DFT (PBEsol) predicts that NaLaHfO4 in P4/nmm (on the lattice of NaLaTiO4) has a lowest optical phonon at the zone centre (negative if imaginary) of -42.38 cm⁻¹, a mean electronic relative permittivity of 4.138, a long-wavelength refractive index (mean over directions) of 2.034 and a birefringence (extraordinary less ordinary index) of -0.046.
DFT (PBEsol) predicts that AlBP2 in P3m1, trigonal (at 3 GPa) has a lowest optical phonon at the zone centre (negative if imaginary) of 112.7 cm⁻¹, a mean lattice thermal conductivity at 300 K of 62.30 W/(m K), a lattice thermal conductivity across the c axis at 300 K of 67.27 W/(m K), a lattice thermal conductivity along the c axis at 300 K of 52.37 W/(m K) and a mean lattice thermal conductivity at 300 K with a single isotope of each element of 63.25 W/(m K).
DFT (r2SCAN) predicts that Lu4SnC2Sb in P-6m2, hexagonal has a volume of 20.3 Å³ per atom.
DFT (r2SCAN) gives BaAuZn2 in R-3m, rhombohedral (on the lattice of BaPdZn2) a density of states within about 0.2 eV of the Fermi level of 0.638 states/eV per atom and a mean Fermi velocity of 5.377 10⁵ m/s.
DFT (PBEsol) gives Rh2CuAl3 in P3m1, trigonal (remark: doubtful) a resistivity times mean free path, ρλ (along c) of 27.29 10⁻¹⁶ Ω m².
SCAN+rVV10 gives CsHF2 in R-3m, rhombohedral a formation energy of -2.42 eV per atom. Measurements on CsHF2 (I4/mcm) find a formation enthalpy of -903.9 kJ/mol (298.15 K).
DFT (r2SCAN) gives PdNiSn in P42/mmc, tetragonal (on the lattice of CuNiSn) a density of states within about 0.2 eV of the Fermi level of 0.498 states/eV per atom and a largest spin moment on one atom of 0.000 μB.
r²SCAN+D3(BJ) gives HfSnPt3Se10 in P3m1, trigonal (at 1.5 GPa) a lowest optical phonon at the zone centre (negative if imaginary) of 18.81 cm⁻¹.